Calculated properties

ZnO(10-10) (wurtzite), fluorinated, 11.9 F per square nanometre, surface Zn atom (bonded to 3 F and O, and to O of the adsorbate; 1.2 Å below the adsorbate-free surface's top heavy atom) beside intact adsorbed HCOOH, coverage = 0.75/nm2
functional: r2SCAN ΔSCF on r2SCAN+rVV10 geometries
remark: its lab check passed, but had no case like this; the surface is metastable, as it has a lower form; at best metastable, as a reacted form is lower
Zn 2p3/2 chemical shift referenced to the substrate's own Zn 2p3/2 line: 0.47 eV
ΔBE_initial(Zn 2p3/2) vs. substrate peak: -0.51 eV
core-hole screening contribution to the Zn 2p3/2 BE shift relative to the substrate signal: 0.98 eV